DFT results

Within MS1, substitutional In on the Sn site (In_Sn) in SnLa2SrO6 (space group P21/c) (1 in every 4 substituted) (remark: doubtful: it includes the strain energy of another functional's geometry) is found to have a substitution energy of 1.59 eV. Within SevenNet-0 (machine-learned potential), substitutional O on the P site (O_P) (4-fold site) in Cu4LaP3 (space group P4/mmm) (1 in every 12 substituted) is found to have a substitution energy of -0.30 eV. Substitutional Al on the Ga site (Al_Ga) in Ga4Pd3Ba (space group P4/mmm) (1 in every 16 substituted) was studied in HSE06, where its substitution energy equals -0.20 eV. Within r2SCAN, substitutional Ge on the Mn site (Ge_Mn) in L12 Pt3Mn (space group Pm-3m) (1 in every 8 substituted) is found to have a substitution energy of 1.26 eV. Within PET-OMAD-S (machine-learned potential), Cl substituting for Se (next to 2 Cu and 2 Rh) in Cu2RhSe4 (space group P2/m) (1 in 16) is found to have a substitution energy of -0.22 eV. Substitutional As on the Te site (As_Te) in PdCs2SeTe (space group Cm) (1 in every 7 substituted) was studied in HSE06, where its substitution energy equals 1.47 eV. Substitutional Sn on the Cu site (Sn_Cu) (site 2 of 2) in Cu3SbS4 (space group Pmn21) (1 in every 12 substituted) was studied in PET-MAD-S 1.6 (machine-learned potential), where its substitution energy equals 0.87 eV. Al substituting for Cu in CuCNS (space group P63mc) (1 in 18) was studied in PBEsol (remark: doubtful), where its substitution energy equals 2.29 eV. Substitutional As on the Si site (As_Si) in ilmenite-type ZnSiO3 (1 in every 8 substituted) was studied in PBEsol, where its substitution energy equals 6.11 eV. Within SevenNet-l3i5 (machine-learned potential), substitutional Nb on the Sn site (Nb_Sn) in SnSi2Ge3 (space group P21) (1 in every 4 substituted) is found to have a substitution energy of 2.38 eV. Substitutional Mn on the Au site (Mn_Au) (next to 9 Au and 3 Sn) in ζ′-SnAu5 (1 in every 20 substituted) was studied in PET-OMat-S (machine-learned potential), where its substitution energy equals 0.04 eV. Within PBEsol+D3, substitutional S on the Cl site (S_Cl) in Ba3SiCl2 (space group Immm) (1 in every 10 substituted) (remark: doubtful: it includes the strain energy of another functional's geometry) is found to have a substitution energy of 0.15 eV. Within HSE06, substitutional Cl on the F site (Cl_F) (next to 2 Cd) in CdMgRb2F6 (space group P4/mmm) (1 in every 18 substituted) is found to have a substitution energy of 2.46 eV. Within PBEsol, Ir substituting for V in CV2 (space group P-3m1) (1 in 18) is found to have a substitution energy of 0.75 eV. Within HSE06, substitutional N on the O site (N_O) (site 2 of 3) in TeO2 (space group Ima2) (1 in every 32 substituted) (remark: doubtful: it includes the strain energy of another functional's geometry) is found to have a substitution energy of 4.65 eV. Substitutional Nb on the vanadium site (Nb_V) in CrV3Zr2 (space group R-3m) (1 in every 12 substituted) was studied in PET-OMAD-S (machine-learned potential), where its substitution energy equals 0.15 eV.